First-principles data

Compound & System & Method & Remark & A$_{iso}$(⁶⁹Ga) [MHz] & Anisotropic part (A∥ − a$_{iso}$)/2 of the ⁶⁹Ga hyperfine interaction [MHz] \\
\hline
wurtzite GaN & Ir$_{i}$, charge 0, spin 1/2, about Cs symmetry, nucleus: Ga with 4 N at 1.88 to 1.96 Å, 3.63 Å from the atom with the most spin, mean of 2 alike & r2SCAN on HSE06 geometries & the isotropic part lacks core polarization; in a test radical the isotropic part was over 25% off the all-electron value & 2.31 & 3.45 \\